Calculated properties

| crystal | system | theory | remark | net Rh GPC at 200 °C [atoms/nm²] | net Rh GPC at 300 °C [atoms/nm²] | net Rh GPC at 400 °C [atoms/nm²] |
|---|---|---|---|---|---|---|
| thermal ALD of Rh on Rh(111) from Rh(acac)3, then SiH4 | doses: 10 Pa for 2 s then 100 Pa for 10 s, with 5 s purges, acac: acetylacetonate | a mean-field microkinetic model on optB88-vdW//rev-vdW-DF2 (worse than guessing on published processes) | this model missed its lab check; the model has no sink for the precursor's carbon, so any that stays limits growth; no growth of Rh, with solid Si favoured; that may be false, as this functional puts deposition too far uphill | 0.00 | 0.00 | 0.00 |